DFT results

formula; system; theory; shortest C-Rh distance [Å]; Bader charge of the C solute [e]; Voronoi volume of the C solute [Å³]
interstitial C at the asymmetric 52.2° grain boundary (3 -4 0)/(2 -11 10) (Σ75) in fcc Rh; site ranked 128 of 141 from the most stable by a learned potential, 0.92 solute atoms per nm²; DFT (r2SCAN); 1.85; -0.42; 9.7